DFT results

hybrid DFT (HSE06) run on cubic AlP, yttrium atom occupying an aluminum lattice site (remark: this charge state isn't settled) finished: nearest-neighbour Y–P distance, charge state +1 = 2.64 Å, off-center displacement of Y (charge state +1) = 0.57 Å, nearest-neighbour Y–P distance, charge state 0 = 2.59 Å, off-center displacement of Y (charge state 0) = 0.15 Å